DFT results

| Formula | Symmetry | System | Theory | Remark | Result |
|---|---|---|---|---|---|
| gas-phase ion-pair formation e⁻ + V(SMe)4 → V(SMe)3⁺ (rearranged) + SMe⁻ + e⁻ | - | - | PBE0-D3(BJ)//ωB97X-D3(BJ) | not checked against measurements | thermochemical threshold at 0 K 8.14 eV |
| β-trisilicon tetranitride | P63/m | hafnium–phosphorus complex (HfSi–PSi), q = -1 | r2SCAN | such values missed their lab check | initial-state N 1s core-level shift ΔEB with respect to the perfect crystal for the atom at 1.1 Å from the defect centre -0.50 eV; initial-state N 1s core-level shift ΔEB with respect to the perfect crystal for the atom at 1.9 Å from the defect centre -1.28 eV; N 1s binding-energy shift from the defect-free crystal in the initial-state approximation (average of 2 atoms 2.2 Å from the defect center) -0.29 eV; initial-state Si 2p core-level shift ΔEB with respect to the perfect crystal for the atom at 2.8 Å from the defect centre -0.63 eV; Si 2p binding-energy shift from the defect-free crystal in the initial-state approximation (average of 2 atoms 3.0 Å from the defect center) -0.41 eV; Si 2p binding-energy shift from the defect-free crystal in the initial-state approximation (average of 2 atoms 3.2 Å from the defect center) -0.70 eV |
| Mg/Ge co-substituted GaN in the layered hexagonal phase, kept flat, with cation-site fractions of 16.7% and 16.7%, respectively | - | zero external stress, random alloy modelled by one Ga32Mg8Ge8N48 SQS | r²SCAN+rVV10 | - | cell volume normalized per cation site 22.12 Å3; lattice constant ratio (c/a) 1.367 |
| H at the coherent Cu(111)–2 ML h-BN interface | - | A = 0.66 nm² per solute, coincidence lattice of 1:1 surface meshes, azimuthal rotation 0°, BN strained by 0.7% and 0.7% | RPBE+D4 | the same calculation in r2SCAN missed its lab check; an idealized interface, with no sites tried inside the BN; includes a transfer of charge that parted faces wouldn't have | Rice-Wang change in work of separation per solute atom, solute on the BN fracture surface (negative if embrittling) 2.10 eV |
| atomic oxygen on Ir(211) at a preadsorbed hfac coverage of 1.6 nm⁻² | - | 1.82 nm² cell, hfac: hexafluoroacetylacetonate | rev-vdW-DF2 | this method missed its lab check on clean surfaces; the clean surface's cell may differ in width | coverage-induced change in adsorption energy from the clean surface (positive if weaker) 0.22 eV |
| a-Ga-Zn-O (cation ratio Ga:Zn = 1:1) | - | Zn atom (bonded to 4 O; 2.43 Å from the defect) at interstitial H (charge +1; as a hydroxyl; nearest metals Zn at 2.4 Å, Ga at 2.4 Å, Zn at 2.4 Å, Ga at 2.6 Å and Zn at 3.0 Å) | r2SCAN | such values missed their lab check; a learned potential made the glass | QCC C_Q for Zn-67 31.7 MHz; asymmetry parameter η of the electric field gradient tensor 0.32 |
| Ni3Si | Pm-3m | L12 structure, in tension along [111], other stresses relaxed | r2SCAN | past the first instability in r2SCAN | lateral strain ε_lat normal to the plane containing the load axis and [1-10] at 25% longitudinal tensile strain -3.3 %; lateral strain ε_lat normal to the plane containing the load axis and [1-10] at 27.5% longitudinal tensile strain -3.4 % |
| InGaZnO4 glass | - | reaction Zn-O + CH3OH → Zn-OCH3 + H-O of one molecule with one Zn-O bond, at one 1.97 Å bond chosen for a low-energy saddle point, where the Zn under attack has 4 O neighbours and the leaving O has 2 Zn and 2 In, its other bonds lying at 84°, 113° and 166° to this one | r²SCAN on r²SCAN+rVV10 geometries | barely checked against measurements; a learned potential made the glass; other bonds change too; probably about 0.2 eV too low, to judge by coupled cluster on molecules; the search is unsure in glasses with a metal; the highest of 2 saddles; includes the molecule's move from another atom, where it may react more easily; a higher saddle may lie on the way | activation energy relative to the molecule's lowest-energy state next to the bond 0.02 eV |